First-principles data

A (11-20) film of Ta2BP (about 8 Å thick (on the ordered crystal's own axes), with Ga for the outermost B) was studied in revPBE, where its N(E) within ~0.2 eV of EF equals 0.629 states/eV per atom.
FeB-type HfSi was studied in WC, where its N(E) within ~0.2 eV of EF equals 0.226 states/eV per atom.
Within WC, the (010) ordered Hf0.5Ti0.5Si surface (P2_1/m, monoclinic) (3.7 Å thick layer) is found to have a N(E) within ~0.2 eV of EF of 0.747 states/eV per atom.
A (001)-cut slab of In2Sn (approximately 7 Å in thickness, {110}-oriented with respect to the parent tetragonal axes) was studied in PBEsol, where its N(E) within ~0.2 eV of EF equals 0.479 states/eV per atom.
The (110) surface of rock-salt HfC (Fm-3m) (4.9 Å film) was studied in PBE, where its N(E) within ~0.2 eV of EF equals 0.473 states/eV per atom.
Within LDA, the (110) ordered NiGe0.5Si0.5 surface (Pmm2, orthorhombic) (9.1 Å thick layer) is found to have a N(E) within ~0.2 eV of EF of 0.257 states/eV per atom.
Within PBE, the (100) MoRuGe2 surface (P2_1, monoclinic) (14.7 Å thick layer) is found to have a N(E) within ~0.2 eV of EF of 0.729 states/eV per atom.
Ti2VN3 (I4/mmm, tetragonal) was studied in r²SCAN+rVV10, where its N(E) within ~0.2 eV of EF equals 0.521 states/eV per atom.